{"formula": "monoclinic SrPtP₆", "sg": "C2/m, No. 12", "xc": "DFT (PBEsol)", "polycrystalline shear modulus in the Voigt-Reuss-Hill approximation [GPa]": 27.37, "Young's modulus E in the Hill approximation [GPa]": 69.50, "isotropic Poisson ratio (VRH)": 0.270, "longitudinal acoustic velocity (polycrystalline average) [km/s]": 4.311, "vt (polycrystal) [km/s]": 2.421, "Debye temperature ΘD from the average sound velocity [K]": 291.5}
{"formula": "orthorhombic V₂NiAl₂B₂", "sg": "Cmmm, No. 65", "xc": "SevenNet-l3i5 (machine-learned potential)", "polycrystalline shear modulus in the Voigt-Reuss-Hill approximation [GPa]": 95.25, "Young's modulus E in the Hill approximation [GPa]": 241.3, "isotropic Poisson ratio (VRH)": 0.267, "longitudinal acoustic velocity (polycrystalline average) [km/s]": 7.594, "vt (polycrystal) [km/s]": 4.284, "Debye temperature ΘD from the average sound velocity [K]": 642.0}
{"formula": "monoclinic AuAgCl₅", "sg": "C2/m, No. 12", "xc": "SevenNet-0 (machine-learned potential)", "remark": "doubtful: it relaxed to a cell whose proportions differ from the given one's by over 8%", "polycrystalline shear modulus in the Voigt-Reuss-Hill approximation [GPa]": 3.11, "Young's modulus E in the Hill approximation [GPa]": 8.49, "isotropic Poisson ratio (VRH)": 0.366, "longitudinal acoustic velocity (polycrystalline average) [km/s]": 2.015, "vt (polycrystal) [km/s]": 0.926, "Debye temperature ΘD from the average sound velocity [K]": 98.29}
{"formula": "tetragonal Tl₈Al", "sg": "I4/mmm, No. 139", "xc": "PET-OMat-S (machine-learned potential)", "polycrystalline shear modulus in the Voigt-Reuss-Hill approximation [GPa]": 5.29, "Young's modulus E in the Hill approximation [GPa]": 14.80, "C11 [GPa]": 28.70, "C12 [GPa]": 18.26, "C13 [GPa]": 24.27, "C33 [GPa]": 32.64}